Simulation summary

Formula  Space group  Case  Theory  d_min(S-Si) [Å]  d_min(S-Zr) [Å]  off-center displacement of S from the vacancy at the nearest ideal Si site [Å]
ZrSi2  Cmcm  S trapped at a vacancy of Si, the lowest of the inequivalent Si sites, S next to 8 Si and 4 Zr  r2SCAN  2.73  2.77  0.01